compound & space group & case & theory & remark & substitution energy [eV] \\
\hline
rhombohedral indium gallium zinc oxide InGaZnO₄ & R3m, #160 & Tl-for-Zn substitution, 1 in 4 & LDA & doubtful: it includes the strain energy of another functional's geometry & 2.8 \\
hexagonal titanium aluminum nitride Ti₂AlN & P6₃/mmc, #194 & Cr-for-Ti substitution, 1 in 16 & HSE06 & - & 2.0 \\
Co2GeSi & R3 & Zn substituting for Ge (site 2 of 2), 1 in 8 & PBEsol & doubtful & 0.4 \\
tetragonal cesium manganese arsenide CsMnAs & P4/nmm, #129 & Li-for-Mn substitution, 1 in 8 & PET-OMat-S (machine-learned potential) & doubtful: the cell's symmetry or starting geometry may have kept it from a lower structure & -1.0 \\
Sc4Co3Zn & P4/mmm & In substituting for Zn, 1 in 4 & r²SCAN+rVV10 & doubtful: it includes the strain energy of another functional's geometry & -0.3 \\
cubic intermetallic ScNi₄Ga & F-43m, #216 & Co-for-Ni substitution, 1 in 16 & vdW-DF-cx & doubtful: it includes the strain energy of another functional's geometry & 0.3 \\
monoclinic indium gallium aluminum antimonide InGa₂Al₃Sb₆ & Pm, #6 & Pb-for-Ga substitution (site 1 of 2), 1 in 8 & r2SCAN & doubtful & 1.2 \\
trigonal Cd₂Zn₄S₃Se₃ & P3m1, #156 & Te-for-S substitution (site 1 of 3), 1 in 12 & HSE06 & - & 0.6 \\
monoclinic ordered Ge₀.₁₂₅Si₀.₈₇₅ & C2/m, #12 & Sb-for-Ge substitution, 1 in 6 & HSE06 & doubtful: the cell isn't fully relaxed & 1.3 \\
tetragonal intermetallic ScIn & P4/mmm, #123 & Zr-for-Sc substitution, 1 in 16 & r2SCAN & - & 0.3 \\
ordered Sn₀.₅Ge₀.₅Se & - & Bi-for-Se substitution (next to 2 Ge and 1 Sn) in a sheet, 1 in 16 & rVV10 & doubtful: it includes the strain energy of another functional's geometry & 1.6 \\
LiNbO2 & P63/mmc & Ru substituting for Nb, 1 in 8 & PBEsol & - & 5.4 \\
orthorhombic rubidium cadmium germanide Rb₂CdGe & Cmcm, #63 & As-for-Ge substitution, 1 in 8 & HSE06 & doubtful & -0.8 \\
trigonal lanthanum rhodium indium silicide La₃RhIn₃Si₂ & P31m, #157 & Pb-for-In substitution, 1 in 9 & r2SCAN & - & 0.6 \\
orthorhombic LuSBr & Pmmn, #59 & Cl-for-S substitution, 1 in 8 & HSE06+D3(BJ) & doubtful: it includes the strain energy of another functional's geometry & 1.4 \\
TiW2Mn & F-43m & Fe substituting for Mn, 1 in 8 & HSE06 & doubtful: it includes the strain energy of another functional's geometry & -0.6 \\
orthorhombic Ga₆Al₂As₇Sb & Pmm2, #25 & S-for-As substitution (site 3 of 4), 1 in 14 & r²SCAN+rVV10+SOC & doubtful: it includes the strain energy of another functional's geometry & 0.4 \\
trigonal strontium indium oxide Sr₉In₃O₂ & P-3m1, #164 & Ba-for-Sr substitution (12-fold site), 1 in 18 & PBEsol & - & 0.1 \\
cubic intermetallic Ti₃Sn & Pm-3m, #221 & Lu-for-Ti substitution, 1 in 24 & PET-OMat-S (machine-learned potential) & - & 0.5 \\
orthorhombic LaTiO₃ & - & Ag-for-Ti substitution, 1 in 8 & LDA & doubtful: it includes the strain energy of another functional's geometry & 5.1 \\
Y2CSe & P63/mmc & As substituting for C, 1 in 8 & LDA & doubtful: it includes the strain energy of another functional's geometry & -2.0 \\
cubic perovskite BaMoO₃ & Pm-3m, #221 & Cr-for-Mo substitution, 1 in 8 & r2SCAN & doubtful: the cells may be in different spin or electronic states, so their differences needn't come from the stated change & -1.5 \\
ZrS₂I₂ & - & Se-for-I substitution in a sheet, 1 in 12 & HSE06 & - & 1.4 \\
trigonal barium scandium tin oxide Ba₃ScSn₂O₉ & P-3m1, #164 & C-for-O substitution (next to 2 Sn), 1 in 18 & HSE06 & - & 6.2 \\
trigonal intermetallic Sr₂Au₃Al₆ & P31m, #157 & Ca-for-Sr substitution, 1 in 6 & r²SCAN-L & doubtful: it includes the strain energy of another functional's geometry & -0.1 \\
rhombohedral hafnium niobium vanadium carbide Hf₂Nb₂VC₅ & R-3m, #166 & Mo-for-Nb substitution, 1 in 8 & PBEsol & - & 1.2 \\
triclinic silver tungsten oxide Ag₂W₂O₇ & P-1, #2 & Mo-for-W substitution (5-fold site), 1 in 8 & r²SCAN+SOC & doubtful: it includes the strain energy of another functional's geometry & 0.7 \\
hexagonal perovskite Ba₅Ta₄O₁₅ & - & Sn-for-Ta substitution (3-fold site), 1 in 4 & r2SCAN & - & 7.6 \\
orthorhombic scandium copper zirconium selenide ScCuZrSe₄ & Imma, #74 & Sr-for-Sc substitution, 1 in 4 & r²SCAN+D3(BJ)-ATM & - & 1.4 \\
rhombohedral intermetallic Ca₃Pt₈In & R3m, #160 & Sn-for-In substitution, 1 in 4 & r2SCAN & - & 0.6 \\
La9Ru4In5 & I4/mmm & Mg substituting for In (8-fold site), 1 in 10 & r²SCAN+SOC & doubtful: it includes the strain energy of another functional's geometry & 1.3 \\
tetragonal intermetallic CoNi & I4₁/amd, #141 & Pt-for-Co substitution, 1 in 16 & PBEsol & - & -0.1 \\